First-principles data

PBEsol with spin–orbit coupling predicts that CuAgAu2 (P4/mmm) has a bulk resistivity at room temperature of 3.3 μΩ cm.
DFT (r2SCAN) predicts that 3R-CaGe₂ has a bulk resistivity at room temperature of 52.0 μΩ cm.
DFT (PBEsol) predicts that U₃TiGe₅ (P6₃/mcm, No. 193) has a bulk resistivity at room temperature of 88.0 μΩ cm.
DFT (r2SCAN) gives CaNi₂As₂ (I4/mmm, No. 139) a bulk resistivity at room temperature of 25.0 μΩ cm.